LC-ωPBE-D3(BJ)/SMD//B3LYP-D4 with no outer waters predicts that the aqueous conversion of [Bi(CH3N5)(OH)(H2O)5]²⁺ (distorted pentagonal bipyramidal, singlet, ligand bound by 1 ring N, protonated at ring N) to [Bi(CH3N5)(OH)(H2O)4]²⁺ (pentagonal pyramidal, singlet, ligand bound by 1 ring N, protonated at ring N) (balanced by liquid water; ligand, in any protonation state: 5-aminotetrazolate) (remark: not checked against measurements) has a standard ΔG at 25 °C of -2.6 kJ/mol.

RPBE gives the point defect Ge(Si) in ruthenium monosilicide in Pm-3m (remark: not checked against measurements) a defect formation energy relative to the lowest-energy Ge site at the Ru-rich limit where a native defect becomes spontaneous of 0.00 eV, a defect formation energy relative to the lowest-energy Ge site at the Si-rich limit where a native defect becomes spontaneous of 0.00 eV and an E_f − E_f,min for Ge sites at mid-range chemical potentials of 0.00 eV.

ωB97M-V/SMD//B3LYP-D4 predicts that the Si–O bond-breaking reaction in the etching of SiGe oxide by aqueous HF with H3O⁺, modeled by the SiF3-OGe(OH)3 cluster (3 additional explicit water molecules, 1 M preassociated etchant, associative pathway) (remark: this method missed its lab check; the change with temperature is unreliable) has a Gibbs free energy of activation ΔG‡ at 80 °C for the greatest climb from the reactants or any previously reached minimum of 50.0 kJ/mol and a common logarithm of the transition-state theory (TST) rate per bond per second with 1 molar pre-associated etchant at 80 °C of 5.5.

r2SCAN + T-matrix and Boltzmann transport predicts that the point defect Mg(i) in zinc-blende carborundum (defects of charge +2, ignoring scattering from mobile carriers) (remark: this method missed its lab check on dopants that give free carriers; the defect's scattering is probably a little low; may not be converged in the phonon mesh) has a lattice thermal conductivity at 300 K for a defect concentration of 1 × 10¹⁷ cm⁻³ of 504 W/(m·K), a phonon heat conductivity for 1 × 10¹⁸ defects per cubic centimetre at 300 K of 496 W/(m·K), a kL (300 K, defect conc. 1e19 cm⁻³) of 439 W/(m·K), a κph (T = 300 K, N_def = 1 × 10²⁰ cm⁻³) of 279 W/(m·K) and a κph (T = 300 K, n_def = 1 × 10²¹ cm⁻³) of 134 W/(m·K).

DFT (r2SCAN) gives a Ga atom (with a share of the trapped electrons; neighbours O at 1.91, 1.93 and 1.95 Å; nearest metal Ga at 2.45 Å; 1.14 Å from the defect) at an O vacancy holding one H (charge -1; as H on metal; the missing O was bonded to 3 Ga; nearest metals Ga at 1.1 Å, Ga at 1.6 Å, Ga at 2.5 Å, Ga at 3.1 Å and Ga at 3.4 Å) in amorphous Ga2O3 (remark: a learned potential made the glass; metals trap two of the electrons, and in HSE06 such forms are almost never as stable as charge +1) a sphere-projected s population difference for the same atom (defective minus defect-free) of 0.12.

DLPNO-CCSD(T)/CBS//B3LYP-D4 plus ωB97M-V/SMD solvation predicts that Si–Si bond cleavage by water in the Si cluster model Si(OH)F2-SiH3 in the aqueous phase (associative reaction in pure water with 3 more waters included explicitly) (remark: this method missed its lab check; the change with temperature is unreliable) has a base-10 logarithm of the per-bond Eyring rate (s⁻¹) in neat water at 80 °C of -4.4 and a base-10 logarithm of the per-bond Eyring rate (s⁻¹) in neat water at 160 °C of -2.8.

DFT (r2SCAN) predicts that B dopant on the C lattice site at the Shockley partial with 30° between its line and Burgers vector in carbon in Fd-3m (Burgers vector 1/6⟨112⟩, line along ⟨110⟩, glide plane (111), core structure: glide set, with its core atoms paired along the line, one defect per 10.1 Å of line) has a shortest bond length of B at the dislocation core in the -1 charge state of 1.53 Å, a Löwdin charge on B at the dislocation core in charge state -1 of -0.02 e, a lowest-energy site to core center distance (q = -1) of 1.8 Å and an excess Voronoi volume, in the undecorated dislocation core, of the lowest-energy site for defect charge -1 of 8.4 %.

r2SCAN+rVV10 predicts that the reaction Hf(NO3)4 → HfN4O12* (with its ring open) at a full inhibitor layer of (dimethylamino)trimethylsilane (bound by SiMe3(NMe2) → SiC5H14N* + ½ H2; 2.0 per nm²), less one molecule per cell, on bare W(110) (1.48 nm² cell) (remark: not checked against measurements; other bonds change too) has an energy of the adsorbed products relative to the separated reactants of -20.65 eV.